Ge3≡Ge• dangling bond near the Al2O3/Ge(001) interface, 0.5 Å into the germanium from its lower (001) interface with Al2O3 (interface 2) | DFT-HSE06 (remark: one site in one model; one charge is only metastable; this method failed its lab check on Si and SiC) | vertical level above valence band of Ge (charge +1 to 0): -0.01 eV | relaxation energy after the vertical transition (charge +1 to 0): 0.31 eV | mass-weighted displacement ΔQ between the charge states (+1/0): 4.2 amu^½ Å
Gd in place of Hf at the 180° domain wall on (100) in polar orthorhombic (Pca21) HfO2, with the tetragonal pattern kept and the polar layers in register, charge -1, defect at (0.5, 0, 0.5) of the non-polar parent's cell, one defect per 51 Å² of wall | r²SCAN on r²SCAN+rVV10 geometries (remark: not checked against measurements; the fixed cell favours places midway through a step; uncorrected for its images' field, which can attract the wall) | binding energy to the wall (positive if they attract): 0.048 eV
amorphous HfO2 layer between (001)-oriented TiN electrodes with an additional 5.2 oxygen atoms per square nanometre, O atom (bonded to 1 Ti at 1.89 Å and 2 Hf at 2.06 to 2.26 Å; 1.9 Å into the amorphous HfO2 from the electrode's outer plane) in a stack | LAK ΔSCF on r²SCAN geometries (remark: atoms' shifts narrowly missed their lab check; one small model of the interface; the stack has a lower, rebuilt form; the oxide's binding energies are probably too high) | core-level O 1s binding energy (from the Fermi level, calibrated to one measured line): 530.09 eV
8-cation-layer α-Al2O3(0001) slab (corundum, R-3c) in vacuum, indices for (a, b, c) = (4.8, 4.8, 13.0) Å, 3 H2O(ads) per 20 Å² on each side | PBEsol on r²SCAN+rVV10 geometries (remark: not checked against measurements) | energy relative to the bulk α (corundum, R-3c) phase and free H2O at 0 K: -110.8 meV per cation
MeSH adsorbed on bare Ir(111), coverage 0.98 per nm², intact | RPBE (remark: the same calculation in r2SCAN+rVV10 missed its lab check) | adsorption energy (negative if bound): -0.68 eV
diamond cubic Si in Fd-3m, interstitial Ti, charge +1, 3 unpaired electrons, no free-carrier scattering | PBEsol (partly with r²SCAN force constants) + T-matrix and Boltzmann transport (remark: the same calculation in r2SCAN missed its lab check on dopants that give free carriers; leaves out scattering by the defect's spin or reorientation) | lattice thermal conductivity at 300 K (1e17 defects/cm³): 131 W/(m K) | lattice thermal conductivity at 300 K (1e18 defects/cm³): 130 W/(m K) | lattice thermal conductivity at 300 K (1e19 defects/cm³): 121 W/(m K) | lattice thermal conductivity at 300 K (1e20 defects/cm³): 82.8 W/(m K) | lattice thermal conductivity at 300 K (1e21 defects/cm³): 35.8 W/(m K)
the gas-phase dissociation LaFCl2⁻ → LaFCl⁻ + Cl | ωB97M-V//ωB97X-D3(BJ) (remark: not checked against measurements) | dissociation energy at 0 K: 5.39 eV
gaseous BMe2(OH2), name: aquadimethylboron | CCSD(T)//ωB97X-D3(BJ) (remark: not checked against measurements) | vertical ionization energy: 6.00 eV | adiabatic ionization energy: 4.64 eV | adiabatic electron affinity (the anion is in loosely held pieces): 0.54 eV | anion vertical detachment energy (the anion is in loosely held pieces): 0.99 eV
gas-phase dissociative ionization e⁻ + GaCl3(thf) → GaCl2(thf)⁺ + Cl + 2 e⁻, thf: tetrahydrofuran | r²SCAN-D4//ωB97X-D3(BJ) (remark: not checked against measurements) | thermochemical threshold energy at 0 K: 10.83 eV
InGaZnO4 with an amorphous structure, O atom (of a hydroxyl; neighbours Ga at 2.11 Å (which has 5 O), Zn at 2.11 Å (6 O), In at 2.19 Å (5 O); H at 0.969 Å; 0.97 Å from the defect) at interstitial H (charge +1; as a hydroxyl; nearest metals Ga at 2.6 Å, In at 2.6 Å, Zn at 2.6 Å, Zn at 2.9 Å and Ga at 3.2 Å), 1 eV smearing, energy calibration from the experimental ZnO peak position | r²SCAN with a full core hole (remark: such values missed their lab check; a learned potential made the glass; includes a lasting rearrangement of the glass) | onset of the O K-edge absorption (where the cross-section reaches 0.25 Mb): 533.79 eV | centroid of the O K-edge absorption (over 528 to 548 eV): 539.53 eV | peak energy of the O K-edge absorption (1st of 2 peaks): 535.8 eV | peak energy of the O K-edge absorption (2nd of 2 peaks): 541.9 eV
atomic F adsorbed on amorphous SiO2 with 2.1 OSiMe3 and 2.1 OH per nm², 0.69 adsorbates per nm² | rev-vdW-DF2//r²SCAN+rVV10 (remark: not checked against measurements; one small patch, and a learned potential made the glass; the surface is metastable, as it has a lower form; at best metastable, as a reacted form is lower in r2SCAN+rVV10; a bond of the surface opens) | adsorption energy (negative if bound): -1.96 eV | adsorption energy (against half a free F2 molecule): -0.78 eV
rutile TiO2 with 1 Be for Ti and 1 interstitial Be in 16 formula units, lowest arrangement found, stress-free, space group C2/m | r²SCAN+rVV10 (remark: not checked against measurements; the rutile cell is partly reconstructed; the rutile cell can't hold a distortion that may lower it) | mean bond length of Ti: 1.947 Å | shortest bond of Ti: 1.832 Å | effective coordination number of Ti: 5.8 | largest displacement of Ti from its ideal site: 0.27 Å | mean bond length of Be: 1.638 Å | shortest bond of Be: 1.591 Å